Calculated properties

compound  system  functional  lattice constant a [Å]  lattice constant c [Å]  mean distance from the doped site to its 6 nearest neighbours [Å]  change in volume per atom [%]
NiAs-type titanium monosulfide  selenium at the sulfur position (SeS), 12.5% Se-doped  DFT (r2SCAN)  3.293  6.448  2.560  2.077